First-principles data

PBEsol ΔSCF on r2SCAN+rVV10 geometries gives a C atom (in C4H10N; bonded to 3 H and C; one of 2 alike) of reacted SiH3(NEt2) (split into SiH3 (on Si) and C4H10N (on Si)) on bare Si(100) slab with p(2×2) dimer buckling (adsorbed at an areal density of 0.85/nm²) (remark: its lab check passed, but had no case like this; other products may be lower) a C 1s BE (vs. E_vac of the adsorbate-free surface, one-point calibration to experiment) of 289.57 eV.

PBE0-D3(BJ) predicts that gaseous AlH2(OiPr) has a dipole moment of 0.94 D, an E_HOMO of -8.03 eV, a calculated ΔE_HOMO-LUMO of 6.99 eV, a ZPE correction to the electronic energy of 293.1 kJ/mol, a standard-state entropy at 298 K of 351 J/(mol K) and a harmonic IR peak position of the most intense band of 776 1/cm.

PBE0-D3(BJ) predicts that gaseous [Li(OiPr)]2 has a distance from the central Li to the ligand O atom of 1.773 angstrom, an IAO partial charge of the central Li atom of 0.87 e, a Q_Bader of the central Li of 0.90 e and a d(M···M), M = central atom of 2.243 angstrom.

DD-PBE0 gives the V_O+H complex in a-InZnO with In:Zn = 1:1 (site average, E_F at the conduction-band edge, referenced to ½O2 and ½H2) (remark: a learned potential made the glass; not checked against measurements) a formation energy in charge state +1 of 2.86 eV.

r2SCAN+rVV10 gives one Au atom on free-standing pristine monolayer 1H-WSe2, at 4% biaxial tension (TS for passing through the sheet) a sheet deformation energy of 4.50 eV.

HSE06 hybrid DFT predicts that an iron dopant on a titanium site (Fe_{Ti}) in anatase (TiO2) (chemical potentials referenced to the elemental phases) (remark: a hybrid suits this metal reservoir poorly; not checked against measurements) has a formation energy (E_F = E_g/2) of 5.81 eV, a q minimizing the formation energy E_f(q) at E_F = E_g/2 above the VBM of -1 e, a defect formation energy of the +2 charge state for E_F at the valence band edge of 4.83 eV, a defect formation energy of the +1 charge state for E_F at the valence band edge of 5.63 eV, a defect formation energy of the 0 charge state for E_F at the valence band edge of 6.57 eV and a defect formation energy of the -1 charge state for E_F at the valence band edge of 7.65 eV.

HSE06 hybrid DFT gives interstitial tantalum (Ta_{i}) in beta-Si3N4 (charge 0, spin 1/2, about S6 symmetry, nucleus: Si with 4 N at 1.73 to 1.74 Å, 5.36 Å from the atom with the most spin, mean of 6 alike) a Voronoi spin population of the atom of 0.000 electrons.

B3LYP-D4/C-PCM gives the second transition state in the aqueous cleavage of the B-O bond of B(OH)2-OSi(OH)3 (a cluster model of borosilicate glass) by water (3 further explicit waters, in pure water, associative path; at this point: H transfer) a B–O(leaving group) distance of 1.463 angstrom and an absolute value of the imaginary frequency of 498 1/cm.

r2SCAN ΔSCF on HSE06 geometries gives a Ge atom (bonded to 3 Si at 2.38 to 2.39 Å and 1 Ge at 2.42 Å; 3.7 Å from the defect's centre; 4.8 Å into the Si0.75Ge0.25 from the interface) at a Si vacancy (charge -1; spin moment 1 μB; 4.8 Å into the Si0.75Ge0.25 from the interface) in a stack of SiO2 on Si0.75Ge0.25(001) strained to Si (remark: atoms' shifts narrowly missed their lab check; one small model of the interface; the alloy is an ordered stand-in; the mean of any spin-split line) a defect-induced shift in the Ge 2p binding energy of the same atom of -0.53 eV.

r2SCAN meta-GGA predicts that V_Si near the Si3N4/Si(001) interface (site bonded to 2 N + 2 Si, 1.1 Å into Si from interface 2) (remark: one site in one model; one charge is only metastable; includes a wider rearrangement of the stack; not converged with the cell's size; the same calculation in HSE06 missed its lab check) has a defect level (+2/+1) above E_V of silicon of 1.48 eV and a defect level (+1/0) above E_V of silicon of -0.59 eV.

r2SCAN+rVV10//rev-vdW-DF2 predicts that the reaction HCHO* → HCO* + H* on Mo/N-terminated β-Mo2N(001) (remark: the same calculation in rev-vdW-DF2 missed its lab check) has an E_a from the adsorbed reactant of 0.42 eV and an E_TS relative to the gas-phase reactant of -2.12 eV.

ωB97M-V//ωB97X-D3(BJ) predicts that gaseous Al(C5Me5)Me (name: methyl(pentamethylcyclopentadienyl)aluminium) (remark: not checked against measurements) has a vertical ionization potential of 5.45 eV, an IE_ad of 4.49 eV, an EA_vert of 0.28 eV, an EA (adiabatic, to the rearranged anion) of 0.91 eV and a vertical detachment energy of the isomerized anion of 1.95 eV.

CCSD(T)//ωB97X-D3(BJ) predicts that the gas-phase ligand exchange SiHCl3 + SiH2I2 → SiCl3I + SiH3I (remark: not checked against measurements; its basis overbinds saddles with such heavy atoms, so the barrier is probably too low) has an enthalpy of the singlet transition state relative to the separated reactants at 298 K of 204.1 kJ/mol.

RPBE on r2SCAN+rVV10 geometries predicts that a single W adatom on free-standing monolayer h-BN with one B monovacancy under 6% biaxial tensile strain (remark: the same calculation in r2SCAN+rVV10 missed its lab check) has an E_ads at the most favorable site, referenced to the isolated atom, positive for binding of 10.08 eV, a penetration transition-state energy vs. free atom of -9.65 eV, an energy relative to an adatom on the pristine sheet at its deepest site of -10.09 eV and an energy relative to an adatom on the pristine sheet at the transition state for passing through of -9.66 eV.

r2SCAN meta-GGA predicts that wurtzite Zn0.67Mg0.33O with La on 12.5% of the cation sites and compensating vacancies on 6.25% of the cation sites (stress-free, one quasi-random Zn23Mg16La6O48 cell) (remark: not checked against measurements) has a piezoelectrically stiffened longitudinal sound velocity along the c axis of 5.93 km/s.

transition-state theory on r2SCAN+rVV10 predicts that the reaction P-O + HF → P-F + H-O of one molecule with one P-O bond in amorphous phosphosilicate with a 1:8 phosphorus-to-silicon atom ratio (represented by Si32P4O74) (for one 1.58 Å P–O bond chosen for its low-energy transition state, attacked P coordinated by 4 O, leaving O by 2 P, P–O–P angle 132°) (remark: not checked against measurements; the glass is a bond-switching model; other bonds change too; may be several orders of magnitude too high; the highest of 3 saddles; the molecule is no longer intact at the start; the H passes by way of another atom; rough, as the saddle's unstable mode wasn't resolved; a higher saddle may lie on the way; no tunnelling or back reaction) has a log10(k/s⁻¹) at 25 °C, with the molecule already next to the bond of 1.5.